Computed values

monoclinic In2Te2BrI (space group Cm, monoclinic) | HSE06+D3 | theoretical smallest direct gap 2.052 eV
orthorhombic GaAlBP3 (space group Imm2, orthorhombic), keeping the GaAlBAs3 lattice | HSEsol | theoretical smallest direct gap 1.735 eV
tetragonal BiCuOTe (bismuth copper oxytelluride) (space group P4/nmm, tetragonal) | TASK | theoretical smallest direct gap 0.683 eV
Ag3TaSSe3 (space group R3m), -2.25% biaxial strain in the (0001) plane, other dimensions held | HSE | theoretical smallest direct gap 2.976 eV
orthorhombic Sc2GaN3 (space group Immm, orthorhombic) | HSEsol | theoretical smallest direct gap 2.806 eV
orthorhombic Hf2GeTiO8 (space group Cmm2, orthorhombic) | r²SCAN | theoretical smallest direct gap 2.615 eV
cubic Cs2NaGaH6 (space group Fm-3m, cubic) | r²SCAN | theoretical smallest direct gap 2.052 eV
trigonal Mg2In2S3Te2 (space group P-3m1, trigonal) | vdW-DF3-opt1 | theoretical smallest direct gap 1.416 eV
tetragonal ZnSe (zinc(II) selenide) (space group P42/mnm, tetragonal) | PBEsol+D3(BJ) | theoretical smallest direct gap 1.505 eV [measured: ZnSe (cubic, F-43m): band gap = 2.8 eV]
2H-tungsten(IV) selenide (space group P63/mmc, hexagonal), uniaxial [11-20] strain of +1% | HSE06+D3(BJ) | theoretical smallest direct gap 1.884 eV [measured: unstrained WSe2 (2H, P63/mmc): smallest direct gap = 1.78 eV (single crystal, 117 K, A exciton series limit, n = 2 to 5, thickness above 200 nm, exciton absorption series)]
rhombohedral LiMgTeI (space group R3m, rhombohedral) | GGA-PBEsol | theoretical smallest direct gap 2.691 eV
K2SiH6 (space group P-3m1) | DD-RSH-CAM | theoretical smallest direct gap 4.519 eV
ferroelectric orthorhombic hafnium dioxide, (001) biaxial strain, ε = -1% | r²SCAN | theoretical smallest direct gap 5.121 eV [measured: unstrained HfO2 (phase not stated): smallest direct gap = 5.9 eV]
monoclinic SnSi4 (space group C2/m, monoclinic) | OFR2 | theoretical smallest direct gap 0.556 eV
BaTiN2 (space group I-42d), at 20 GPa | DD-r²SCANH | theoretical smallest direct gap 3.102 eV
trigonal Cd3ZnSe4 (space group P3m1, trigonal), keeping the Cd3ZnS4 lattice | r²SCAN | theoretical smallest direct gap 1.445 eV
tetragonal Be2Mg2SeTe3 (space group P-4m2, tetragonal) | DD-RSH-CAM | theoretical smallest direct gap 3.192 eV
NaAlS2 (space group R-3m) | GGA-PBEsol | theoretical smallest direct gap 3.009 eV
tetragonal HgGa2SnAs4 (space group I-42m, tetragonal) | HSE | theoretical smallest direct gap 0.164 eV
rhombohedral SrNiH6 (space group R-3m, rhombohedral) | HSE | theoretical smallest direct gap 3.571 eV
GaBP2 (space group P3m1) | HSEsol | theoretical smallest direct gap 1.214 eV
cubic Sr2RuH6 (space group Fm-3m, cubic), +3% (001) biaxial strain, out-of-plane dimension fixed | LDA | theoretical smallest direct gap 2.115 eV
orthorhombic Ca2CdTe2S (space group Immm, orthorhombic), keeping the Ca2MgTe2S lattice | HSE | theoretical smallest direct gap 2.303 eV
rhombohedral TlPF6 (thallium(I) hexafluorophosphate) (space group R-3m, rhombohedral), (0001) biaxial strain, ε = +0.8% | DD-r²SCANH | theoretical smallest direct gap 9.852 eV